With r2SCAN meta-GGA, we obtain for Y₂AlSiC [P2₁/m, no. 11] an unscreened free-electron (Drude) plasma energy of 2.72 eV, a lowest of the three principal unscreened plasma energies of 1.82 eV, a first (lowest) plasmon energy of 15.21 eV, a solar energy absorption of an opaque layer of 56 %, a light transmittance τv of a 10 nm layer of 30 % and an energy width ΔE of the hyperbolic window of 0.00 eV.